{"formula": "Na2CsNbO4", "sg": "#121", "case": "(001) in-plane biaxial strain of -1%", "xc": "LDA", "cell volume per atom [Å³ per atom]": 16.6}
{"formula": "In2GaSb3", "sg": "#119", "xc": "PBEsol", "remark": "without LO-TO splitting", "highest Γ-point phonon frequency [1/cm]": 201}
{"formula": "Ni5Ag", "sg": "#123", "xc": "BLYP", "formation enthalpy [eV per atom]": 0.11}
{"formula": "TiSi3C4", "sg": "#38", "case": "(001) in-plane biaxial strain of -2%", "xc": "PBEsol", "lowest zone-center optical phonon frequency (negative if imaginary) [1/cm]": 171.8, "directionally averaged lattice thermal conductivity κ_L at 300 K [W m⁻¹ K⁻¹]": 122.7, "lattice thermal conductivity (κ_xx + κ_yy + κ_zz)/3 at 300 K with one isotope per element [W m⁻¹ K⁻¹]": 135.8}
{"formula": "MoAl2", "sg": "#123", "xc": "r2SCAN", "lattice parameter along the a axis [angstrom]": 4.551, "c-axis lattice parameter [angstrom]": 2.746, "density [g/cm³]": 4.376, "mean nearest-neighbour (NN) spacing [angstrom]": 2.658}
{"formula": "Pt7Ni2", "sg": "#162", "case": "(11-20) in-plane biaxial strain of +1.6%", "xc": "SevenNet-0 (machine-learned potential)", "remark": "without LO-TO splitting", "highest Γ-point phonon frequency [1/cm]": 191}
{"formula": "ZrS", "sg": "#129", "case": "under biaxial strain of +1.6% in the (110) plane, other dimensions fixed", "xc": "rSCAN", "mean density of states in a window of roughly ±0.2 eV centred on E_F [states/eV per atom]": 0.674, "E_strained − E_unstrained [meV atom⁻¹]": 8.103, "half-trace of the in-plane stress tensor (compression negative) [GPa]": 4.333}
{"formula": "Ga3Al3TeSe2S3", "sg": "#157", "xc": "r2SCAN+D3(BJ)", "lattice parameter along the a axis [angstrom]": 6.449, "c-axis lattice parameter [angstrom]": 8.082, "density [g/cm³]": 3.833, "mean nearest-neighbour (NN) spacing [angstrom]": 2.405, "distance from aluminum to the closest atom in its first coordination shell [angstrom]": 2.347, "d_max from Al to its first coordination shell [angstrom]": 2.470}
{"formula": "HfPt2Te6", "sg": "R-3", "xc": "r2SCAN+D3(BJ)", "cell volume per atom [Å³ per atom]": 29.0}
{"formula": "MgHf4InN2", "sg": "#187", "xc": "PBEsol", "formation enthalpy [eV per atom]": -1.03}
{"formula": "ordered CdSnAs0.5Sb1.5", "sg": "#5", "case": "+3% uniaxial deformation along [100]", "xc": "GAM", "cell volume per atom [Å³ per atom]": 36.8}
{"formula": "InAl7N5P3", "sg": "#6", "xc": "r2SCAN", "remark": "doubtful", "harmonic average of the effective mass of holes over crystal directions [m₀]": 0.484}
{"formula": "ordered In0.25Ga0.25Al0.5N", "sg": "#111", "case": "under 2.5 GPa pressure", "xc": "SOGGA11-X", "computed E_g [eV]": 5.16}
{"formula": "Tl2Au2Se3S", "sg": "Amm2", "case": "+2.4% uniaxial strain along [010]", "xc": "r2SCAN", "cell volume per atom [Å³ per atom]": 27.5}
{"formula": "YAgTe2", "sg": "#19", "xc": "PBEsol", "S-wave velocity of the polycrystalline material [km/s]": 1.796, "θ_D from the mean sound velocity [K]": 196.1}
{"formula": "chalcopyrite CuAlTe2", "case": "under biaxial strain of -2.4% in the (001) plane, other dimensions fixed", "xc": "PBEsol+D3", "remark": "without LO-TO splitting", "highest Γ-point phonon frequency [1/cm]": 356}
{"formula": "LiZnSbO4", "sg": "#82", "xc": "PET-OMAD-S+D3(BJ) (machine-learned potential)", "remark": "without LO-TO splitting", "highest Γ-point phonon frequency [1/cm]": 712}
{"formula": "Al2BPAs2", "sg": "#156", "case": "(0001) in-plane biaxial strain of -1%", "xc": "PBEsol", "computed E_g [eV]": 0.34}
{"formula": "YCuTl5", "sg": "#123", "case": "at the lattice parameters of YCuIn5", "xc": "r2SCAN", "remark": "doubtful", "mean density of states in a window of roughly ±0.2 eV centred on E_F [states/eV per atom]": 0.458}
{"formula": "ordered ZrS1.75Te0.25", "sg": "#160", "xc": "HSE06", "conduction-band effective mass [m₀]": 0.30}
{"formula": "Pt9CdIn2", "sg": "#164", "xc": "LDA", "mean density of states in a window of roughly ±0.4 eV centred on E_F [states/eV per atom]": 0.757}
{"formula": "BaMgBiF", "sg": "#129", "xc": "r2SCAN", "lowest zone-center optical phonon frequency (negative if imaginary) [1/cm]": 57.60, "average high-frequency dielectric constant": 7.149, "isotropically averaged refractive index n(λ → ∞)": 2.674}
{"formula": "Ni4Cu3", "sg": "#146", "xc": "LDA", "net magnetization [Bohr magnetons per atom]": 0.18}
{"formula": "CsTlCu2Br3Cl", "sg": "#1", "xc": "PBEsol", "computed E_g [eV]": 2.55}